First-principles data

When In on Hf's site next to interstitial H in monoclinic HfO2 (P21/c) (charge -1, spin 1/2, about C1 symmetry, nucleus: Hf with 7 O at 2.05 to 2.23 Å, 3.35 Å from the atom with the most spin) is calculated with r2SCAN on HSE06 geometries (remark: this charge is never the stable one), the net spin on the atom (in its Voronoi cell) is 0.035 electrons.
We ran r2SCAN on HSE06 geometries on a Hg dopant on a Si site in 4H-carborundum (P63mc, hexagonal) (4H polytype, charge 0, spin 1, on the hexagonal site of Si, about Cs symmetry, nucleus: C with 3 Si at 1.84 to 1.86 Å and 1 Hg at 2.19 Å, 3.54 Å from the atom with the most spin, mean of 2 alike) and found that its net spin on the atom (in its Voronoi cell) is 0.362 electrons.